| crystal | space group | case | theory | remark | result |
|---|---|---|---|---|---|
| breakdown of NH2NH already adsorbed on ruthenium (0001) into NH2* and NH* | - | - | rev-vdW-DF2 | - | N-N distance in the transition state (breaking bond) 1.97 Å; magnitude of the transition state's imaginary frequency (rigid slab) 453 cm-1; net Bader charge on the adsorbate in the transition state -0.55 e; zero-point correction to the forward barrier -0.13 eV |
| gas-phase reaction PMe2(SiMe3) → PMe2 + SiMe3 | - | - | a collision-limit estimate on ωB97M-V//PBE0-D3(BJ) | not checked against measurements | log10 of an upper bound on the high-pressure rate constant in s⁻¹ (200 °C) -14.6; log10 of an upper bound on the high-pressure rate constant in s⁻¹ (300 °C) -8.7; log10 of an upper bound on the high-pressure rate constant in s⁻¹ (400 °C) -4.6 |
| the aqueous half-reaction [VOF2(H2O)3]⁺ + e⁻ ⇌ [VOF2(H2O)3] | - | - | ωB97M-V/SMD//B3LYP-D4 with no outer waters and a literature proton hydration energy | this method missed its lab check; the method's mean absolute error on like measurements is 0.49 V | standard reduction potential vs SHE 1.86 V |
| am-Al2O3 with 7.2 F per nm² of surface | - | reaction Al(Me2amd)3* → Al vacancy + Al(Me2amd)3(g) (Me2amd = N,N'-dimethylacetamidinate) at a top Al atom (originally bonded to 2 O and 2 F), 1.11 nm² cell | r²SCAN+rVV10 | not checked against measurements; crowded by its periodic images; one patch of a glass that a learned potential made; the surface is metastable, as it has a lower form | desorption energy of the etch product 3.09 eV |
| mixed Cl/F-terminated Si(111), made from the one-Cl-per-top-Si-atom surface by replacing 5.2 Cl per nm² with F | - | removal of one surface atom as SiF2(g), 1.15 nm² cell | r²SCAN+rVV10 | not checked against measurements; an upper bound | removal energy (at the easiest site found, with any ligands taken from the surface) 5.27 eV |
| non-polar orthorhombic (Pbcn) HfO2 with Y on 3.12% of the cation sites, Sc on 3.12% of the cation sites and compensating vacancies on 1.56% of the O sites | - | stress-free, one quasi-random Hf30YScO63 cell | r²SCAN+rVV10 | - | effective coordination number of O 2.9; mean bond length of O 2.082 Å |
| porous organosilicate glass (SiCOH) with two methyl groups to three Si (modelled as Si27C18O45H54) | - | one CO2 molecule, at one cell's bottleneck, centred 2.68 Å from the nearest atom of the undisturbed glass, closest contact C to H 2.72 Å | transition-state theory on r²SCAN+rVV10 | not checked against measurements; the glass is a bond-switching model; a lower path may be missing; uncertain by an order of magnitude or more; a real film may be far more permeable | log10 of the permeability in mol/(m s Pa) (that cell's, dilute gas, 200 °C) -11.9; log10 of the permeability in mol/(m s Pa) (that cell's, dilute gas, 400 °C) -12.4 |
| amorphous HfO2 surface bearing 6.7 OH groups per nm² | - | reaction SiH4 → SiH3* + H*, 1.19 nm² cell, gas at 10 Pa | transition-state theory on HSE06-D3(BJ)//r²SCAN+rVV10 | r2SCAN+rVV10 missed its lab check on sticking probabilities; a higher saddle may lie on the way; one patch of a glass that a learned potential made; other bonds change too; the saddle covers only part of the step; with estimated vibrations | log10 of the rate constant of the reaction from the adsorbed state in s⁻¹ (250 °C) 4.2 |
| reaction ScCp2* + AlH3Cl* → ScHCp2* + AlH2Cl* on Al/Sc-terminated Al3Sc(111) | - | - | RPBE//rev-vdW-DF2 | this method puts whole depositions too far uphill | reaction energy (each species adsorbed separately) -0.40 eV |
| h-boron nitride | #194 | arsenic interstitial defect (As_i) | r²SCAN+rVV10 with HSE06 band edges | a lower state may be missing; the host's gap may be too narrow | transition level above valence band (+1/0) 2.23 eV; transition level below conduction band (+1/0) 3.28 eV; transition level above valence band (0/-1) 3.25 eV; transition level below conduction band (0/-1) 2.27 eV; transition level above valence band (-1/-2) 5.03 eV; transition level below conduction band (-1/-2) 0.48 eV |
| clean hexagonal La2O3(0001) | - | surface O atom (bonded to 3 La, and to Hf of the adsorbate; 0.5 Å above the adsorbate-free surface's top heavy atom) beside the adsorbed product of the step Hf(NMe2)4 → Hf(NMe2)3* + NMe2*, coverage 0.83 per nm² | PBEsol ΔSCF on r²SCAN+rVV10 geometries | its lab check passed, but had no case like this; the substrate's O line converged slowly; the product may have lower forms; a little less sure, as it converged slowly | core-level O 1s binding-energy shift (relative to the substrate's own line) 0.17 eV |
| aqueous [TiF5(H2O)]⁻ ion | - | octahedral, singlet | B3LYP-D4/C-PCM with no outer waters | - | O-H bond length of the most positive H 0.971 Å; zero-point energy 90.8 kJ/mol; coordination number of Ti 6 |
| gas-phase dissociative ionization e⁻ + GeEt4 → GeEt3 + C2H5⁺ + 2 e⁻ | - | - | B2GP-PLYP-D3(BJ)//ωB97X-D3(BJ) | not checked against measurements | thermochemical threshold energy at 0 K 11.34 eV |
| an extra Cu atom in amorphous La2Si2O7 | - | charge +2, Fermi level at mid-gap, mean over cells' lowest sites | r²SCAN+rVV10 on r²SCAN geometries | not checked against measurements; a learned potential made the glass | solution energy (against bulk Cu) 1.27 eV; solution energy (against a free Cu atom) -2.86 eV |
| reaction Cu(CH3N(CH3)CH2CH(CH2)O)(dmap)* → Cu(dmap)* + CH3N(CH3)CH2CH(CH2)O* on Al-terminated θ-CuAl2(001) | - | dmap: 1-dimethylamino-2-propoxide | harmonic transition-state theory on RPBE//rev-vdW-DF2 | a bond is so stretched that an adsorbate may be little more than its pieces; the barrier may be too low, as DFT didn't follow the whole path | log10 of the forward rate constant in s⁻¹ (200 °C) 13.0; log10 of the forward rate constant in s⁻¹ (300 °C) 13.1; log10 of the forward rate constant in s⁻¹ (400 °C) 13.1 |
| methyl-terminated OSG (SiCOH) with Me/Si ≈ 0.33 (Si30C10O55H30 cell) | - | one HF molecule, at one cell's bottleneck, centred 1.54 Å from the nearest atom of the undisturbed glass, closest contact H to O 2.21 Å | PBE0-D3(BJ) on r²SCAN+rVV10 geometries | not checked against measurements; the glass is a bond-switching model | barrier to permeation (highest point of the easiest path through the glass, relative to the free gas) -0.02 eV; barrier to diffusion (highest point of the easiest path through the glass, relative to the lowest site) 0.41 eV |
| bare (010) face of beta-Ga2O3 | - | C atom (in C5HF6O2; bonded to O and 2 C, and to O of the surface) of reacted hexafluoroacetylacetone (enol) (split into C5HF6O2 (on Ga and O) and H (on O)), coverage 0.73 per nm² | HSE06 ΔSCF on r²SCAN+rVV10 geometries | its lab check passed, but had no case like this; the surface is metastable, as it has a lower form; other products may be lower | core-level C 1s binding energy (from the vacuum level of the adsorbate-free surface, calibrated to one measured line) 294.38 eV |
| YRh2 | #227 | r2SCAN structure | r²SCAN + spin-orbit coupling | - | mean Fermi velocity 4.27 ×10⁵ m/s |
| InAl7N8 | #8 | tungsten on the indium site (W_In), an ordered alloy | HSE06 | - | zero phonon line (hole capture at charge +1) 2.31 eV; relaxation energy (hole capture at charge +1) 0.72 eV; mean phonon energy (hole capture at charge +1) 87 meV; lower bound on the Huang Rhys factor (hole capture at charge +1) 8.3; classical barrier to nonradiative capture (hole capture at charge +1) 0.87 eV; emission peak if radiative (hole capture at charge +1) 1.59 eV |
| GaN | P63mc | wurtzite structure, in biaxial tension in (0001), equal strains in the plane, free along its normal | r²SCAN | - | volume change (at 0.8% biaxial strain) 1.2 %; volume change (at 2% biaxial strain) 3.0 %; volume change (at 4% biaxial strain) 6.1 %; volume change (at 6% biaxial strain) 9.2 %; volume change (at 8% biaxial strain) 12.2 %; volume change (at 10% biaxial strain) 15.1 % |
| electron-attachment-induced cleavage of vapor-phase SbHCl2 into neutral SbHCl and the atomic chlorine anion | - | - | r²SCAN-D4//ωB97X-D3(BJ) | not checked against measurements | thermochemical threshold energy at 0 K -0.27 eV |
| a-InGaZnO4 (cooling rate 270 K/ps) | - | Zn atom (bonded to 3 O; to 4 O without the defect; 3.05 Å from the defect) at an O vacancy holding one H (charge +1; as H on metal; the missing O was bonded to 2 In and 2 Zn; nearest metals In at 1.9 Å, In at 2.4 Å, Zn at 2.8 Å, Zn at 2.8 Å and Zn at 3.0 Å) | HSE06 on r²SCAN geometries | such values missed their lab check; a learned potential made the glass | quadrupole coupling C_Q of ⁶⁷Zn 56.3 MHz |
| amorphous multicomponent oxide with In, Ga and Zn cations in a mole ratio of 2:2:1 | - | Zn atom (bonded to 4 O; 2.73 Å from the defect) at interstitial H (charge +1; as a hydroxyl; nearest metals Zn at 2.5 Å, Zn at 2.7 Å, Ga at 2.8 Å, In at 2.8 Å and In at 2.9 Å) | LAK on r²SCAN geometries | such values missed their lab check; a learned potential made the glass | quadrupole coupling C_Q of ⁶⁷Zn 11.5 MHz |
| gas-phase ion-pair formation e⁻ + Ti(OMe)3 → Ti(OMe)2⁺ + OCH3⁻ + e⁻ | - | - | B2GP-PLYP-D3(BJ)//ωB97X-D3(BJ) | not checked against measurements | thermochemical threshold energy at 0 K 9.48 eV |
| gas-phase reaction GaBr3 + HF → GaFBr2 + HBr | - | - | transition-state theory on CCSD(T)//PBE0-D3(BJ) | not checked against measurements; the saddle lies below the separated products; the barrier from the reactants' complex may be much higher | log10 of the rate per molecule in s⁻¹ under 100 Pa of the co-reactant (200 °C) 0.1; log10 of the rate per molecule in s⁻¹ under 100 Pa of the co-reactant (300 °C) 0.6; log10 of the rate per molecule in s⁻¹ under 100 Pa of the co-reactant (400 °C) 1.0 |
| In2O3 in the amorphous state | - | hydroxyl's O at interstitial H (charge +1) | r²SCAN with half a core hole | such values missed their lab check; a learned potential made the glass; some sites aren't minima in HSE06; some sites include a lasting rearrangement of the glass | onset of the O K-edge absorption (where the cross-section reaches 0.25 Mb, with 1 eV broadening, calibrated to ZnO's measured peak, mean over 16 sites) 533.15 eV; onset of the O K-edge absorption (where the cross-section reaches 0.25 Mb, with 1 eV broadening, calibrated to ZnO's measured peak, lowest of 16 sites) 532.44 eV; onset of the O K-edge absorption (where the cross-section reaches 0.25 Mb, with 1 eV broadening, calibrated to ZnO's measured peak, highest of 16 sites) 533.97 eV; scatter (1σ) of the onset of the O K-edge absorption (over 16 sites) 0.43 eV; onset of the O K-edge absorption (where the cross-section reaches 0.25 Mb, with 1 eV broadening, calibrated to ZnO's measured peak, mean over the 4 sites where it's bonded to 2 In) 532.72 eV; onset of the O K-edge absorption (where the cross-section reaches 0.25 Mb, with 1 eV broadening, calibrated to ZnO's measured peak, mean over the 11 sites where it's bonded to 3 In) 533.29 eV |
| BuPO3H2 adsorbed on bare Co(0001) | - | coverage 0.68 per nm², intact | r²SCAN+rVV10 | - | deformation energy of the surface 0.09 eV; deformation energy of the adsorbate 0.33 eV; interaction energy of the deformed adsorbate and surface -2.17 eV; nonlocal dispersion term of the adsorption energy -0.63 eV |
| amorphous multicomponent oxide with In, Ga and Zn cations in a mole ratio of 3:1:2 | - | Zn atom (neighbours O at 1.94, 2.04, 2.16 and 2.21 Å; H at 1.66 Å; nearest metal Zn at 2.90 Å; 1.66 Å from the defect) at interstitial H (charge -1; as H on metal; nearest metals Zn at 1.7 Å, In at 2.0 Å, Ga at 2.9 Å, Zn at 2.9 Å and Zn at 3.2 Å) | HSE06 ΔSCF on r²SCAN geometries | not checked against measurements; a learned potential made the glass; usually not the lowest form at this charge; without the cell's charged background, about 0.2 eV higher per unit of positive charge | core-level Zn 2p binding-energy shift (relative to its element's mean in the defect-free film) 0.21 eV |
| fluorine atom adsorbed on the (110) surface of molybdenum | - | 1.8 F atoms/nm², most stable site | BEEF-vdW on rescaled rev-vdW-DF2 geometries | the same calculation in rev-vdW-DF2 missed its lab check on pure metals | adsorption energy (F taken from gaseous HF minus ½ H2, negative if exothermic) -1.29 eV |
| NH2/NH-terminated a-Si3N4 (4.3 NH2 nm⁻², 4.3 NH nm⁻²) | - | etch step (*N)3Si(NH2) + H2O(g) → (*N)2Si(NH2)(OH) + *NH (H2O breaking the Si-N back bond), at the Si that starts bonded to N at 1.72, N at 1.75, N at 1.77 and N at 1.77 Å, whose 1.77 Å bond breaks, 1.16 nm² cell | r²SCAN+rVV10 | its edge-sharing tetrahedra may be unusually reactive; one patch of a glass that a learned potential made; one site of one small amorphous model; the surface is metastable, as it has a lower form | change in the cell's outward dipole (with the products adsorbed, from the surface before the step) -0.24 e Å |
| Ga single atom on defective free-standing 1H-MoS2 monolayer with a four-atom vacancy (1 Mo + 3 neighbouring S) cut from the upper side | - | - | HSE06+rVV10 on r²SCAN+rVV10 geometries | the same calculation in r2SCAN+rVV10 missed its lab check | binding energy (at its deepest site, against the free atom, positive if bound) 3.35 eV; energy relative to the free atom (at the transition state for passing through) -2.57 eV; energy relative to an adatom on the pristine sheet (at its deepest site) -1.85 eV; energy relative to an adatom on the pristine sheet (at the transition state for passing through) -1.06 eV |
| SiCl4 adsorbed on AlN(0001) with NH2 on 3/4 of the top Al atoms and NH3 on the remaining 1/4 | - | coverage 1.00 per nm², reacted: split into SiNH2Cl3 (with NH2 from the surface, unbound) and Cl (on Al), 1 Si-Cl bond opened | HSE06-D3//r²SCAN+rVV10 | not checked against measurements; the slab has an unscreened polarization field; other products may be lower | reactive adsorption energy from the gas (negative if exothermic) -1.50 eV |